DFT results

Q: What does DFT-r2SCAN give for beryllium diboride in Fmm2, orthorhombic?
A: The enthalpy of formation is 0.0 eV/atom.
Measurements on BeB2 (phase not stated) find a formation enthalpy of -15.5 kcal/mol (298 K).

Q: What does DFT-r2SCAN give for the cesium tin bismuth arsenide Cs<sub>2</sub>SnBiAs in Pbam?
A: The enthalpy of formation is -0.5 eV/atom.

Task: estimate the DFT-r2SCAN result for BaHMgSb in P4/nmm, tetragonal.
Answer: enthalpy of formation -0.9 eV/atom

Task: estimate the DFT (LDA) result for CsCd2 in Pmmn.
Answer: enthalpy of formation 0.0 eV/atom

Q: What does DFT-r2SCAN give for Li3Pd2 in R-3m?
A: The enthalpy of formation is -0.3 eV/atom.

Task: estimate the vdW-DF-cx result for mitrofanovite Pt$_3$Te$_4$.
Answer: enthalpy of formation -0.4 eV/atom

Task: estimate the DFT-r2SCAN result for LiRh2In in Fm-3m.
Answer: enthalpy of formation -0.3 eV/atom

Q: What does DFT-r2SCAN give for B$_4$CaCo$_4$La in P4/mmm, tetragonal?
A: The enthalpy of formation is -0.4 eV/atom.

Task: estimate the DFT-r2SCAN result for BiRa$_4$S$_5$ in I4/m, tetragonal.
Answer: enthalpy of formation -1.8 eV/atom

Q: What does r²SCAN+rVV10 give for KCuO2 in Cmcm?
A: The enthalpy of formation is -1.2 eV/atom.

Task: estimate the DFT-r2SCAN result for IrPt2B3 in P-6m2.
Answer: enthalpy of formation -0.1 eV/atom

Q: What does DFT-r2SCAN give for H$_2$Li$_3$ in P$\bar{3}$m1, trigonal?
A: The enthalpy of formation is -0.3 eV/atom.

Task: estimate the DFT-r2SCAN result for AlH$_6$La in R$\bar{3}$, rhombohedral.
Answer: enthalpy of formation -0.4 eV/atom

Task: estimate the DFT-r2SCAN result for CaCl$_6$Li$_2$Mg in R3, rhombohedral.
Answer: enthalpy of formation -2.3 eV/atom

Task: estimate the DFT-PBEsol result for Mg2PdGa in Fm-3m.
Answer: enthalpy of formation -0.4 eV/atom

Task: estimate the DFT-r2SCAN result for LiNiAl2 in Fm-3m.
Answer: enthalpy of formation -0.5 eV/atom

Task: estimate the r²SCAN+rVV10 result for Mo$_2$O$_8$ScTl in P$\bar{3}$m1, trigonal.
Answer: enthalpy of formation -2.4 eV/atom

Q: What does DFT-r2SCAN give for AgBaO$_3$ in Pm$\bar{3}$m, cubic?
A: The enthalpy of formation is -1.2 eV/atom.

Q: What does DFT-HSE06 give for Na2LiCu3Se3 in Imm2?
A: The enthalpy of formation is -0.8 eV/atom.

Task: estimate the DFT-r2SCAN result for thorium monosilicide in Fm$\bar{3}$m, cubic.
Answer: enthalpy of formation -0.7 eV/atom
Experimentally, ThSi (orthorhombic, Pnma) has a formation enthalpy of -128 kJ/mol (298 K).

Q: What does r²SCAN+rVV10 give for Cs$_2$Se$_2$Te in Pmmn, orthorhombic?
A: The enthalpy of formation is -1.0 eV/atom.

Q: What does DFT-PBE give for CNbO$_4$ in Cmm2, orthorhombic?
A: The enthalpy of formation is -2.0 eV/atom.

Task: estimate the rev-vdW-DF2 result for HgScF3 in Pm-3m.
Answer: enthalpy of formation -3.0 eV/atom

Q: What does HSE06+D3 give for antimony trifluoride in Pmmn, orthorhombic?
A: The enthalpy of formation is -2.3 eV/atom.
Experiment gives SbF3 (Ama2) a formation enthalpy of -903.7 kJ/mol (298 K).